According to HSE06 on r2SCAN geometries, an O atom (bonded to 1 In, 1 Ga and 1 Zn; 3.42 Å from the defect) at an O vacancy (charge +2; the missing O was bonded to 2 In and 2 Zn; nearest metals Zn at 2.1 Å, In at 2.3 Å, In at 2.4 Å, Zn at 2.6 Å and Ga at 3.2 Å) in amorphous InGaZnO₄ (remark: such values missed their lab check; a learned potential made the glass) has a quadrupole coupling C_Q of ¹⁷O of 5.34 MHz.